{"compound": "LaZrTe3", "space_group": "C2/m", "system": "(001) surface, 9.4 Å film", "method": "HSE06", "near-Fermi-level density of states (DOS, window half-width ≈ 0.2 eV) [states/eV per atom]": 0.472}
{"compound": "GaAgSr₂", "space_group": "Amm2", "method": "PBEsol", "near-Fermi-level density of states (DOS, window half-width ≈ 0.2 eV) [states/eV per atom]": 0.787, "mean Fermi speed [10⁵ m/s]": 3.906, "isotropic shear modulus μ (Hill approximation) [GPa]": 12.48, "Young's modulus (Voigt–Reuss–Hill average) [GPa]": 32.98, "Poisson's ratio (Hill)": 0.321, "longitudinal sound speed in the polycrystalline material [km/s]": 3.127}
{"compound": "CaCdPb", "space_group": "P-62m", "system": "(10-10) surface, 6.7 Å film", "method": "PBEsol", "remark": "doubtful", "near-Fermi-level density of states (DOS, window half-width ≈ 0.2 eV) [states/eV per atom]": 0.679}
{"compound": "SnGe₄C(100) slab", "space_group": "I4̄m2", "system": "H-terminated 5.7 Å slab", "method": "LDA", "near-Fermi-level density of states (DOS, window half-width ≈ 0.2 eV) [states/eV per atom]": 0.053}